DFT results

Formula & Space group & Case & Method & Result \\
\hline
YPt$_{4}$GaAl$_{2}$ & R$\bar{3}$m & neutral point defect V$_{Ga}$, 32-atom cell & TM & DOS near E$_{F}$ (about ±0.4 eV) 0.344 states/eV per atom \\
Ru$_{3}$CuAl$_{6}$ & C2 & - & PBEsol & DOS near E$_{F}$ (about ±0.4 eV) 0.346 states/eV per atom \\
Ti$_{5}$Nb$_{5}$Mo$_{2}$ & C2/m & neutral point defect V$_{Ti}$ (next to 6 Mo, 6 Nb and 2 Ti), 36-atom cell & HISS & DOS near E$_{F}$ (about ±0.4 eV) 0.975 states/eV per atom \\
Mg$_{3}$Sc$_{9}$O$_{2}$ & P$\bar{3}$m1 & point defect Ni$_{Mg}$ (site 1 of 2), 1 in 6 & r²SCAN & DOS near E$_{F}$ (about ±0.4 eV) 0.900 states/eV per atom \\
FePb$_{2}$ & I4/mcm & - & PBEsol & DOS near E$_{F}$ (about ±0.4 eV) 0.781 states/eV per atom; spin polarisation in the vicinity of the Fermi level -41.04 %; highest spin magnetic moment among all atomic sites 2.481 Bohr magnetons \\
Ba$_{3}$YHf$_{2}$O$_{9}$ & P$\bar{3}$m1 & neutral point defect V$_{Ba}$ (site 1 of 2), 30-atom cell & r2SCAN+rVV10 & DOS near E$_{F}$ (about ±0.4 eV) 0.858 states/eV per atom \\
HfTi$_{3}$C$_{3}$N & R3m & point defect Pb$_{Ti}$ (site 2 of 3), 8.33% Pb & r²SCAN & DOS near E$_{F}$ (about ±0.4 eV) 0.225 states/eV per atom \\
TiPd$_{14}$Sn & P4/mmm & neutral point defect V$_{Pd}$ (site 5 of 5), 32-atom cell & HSE06 & DOS near E$_{F}$ (about ±0.4 eV) 0.579 states/eV per atom \\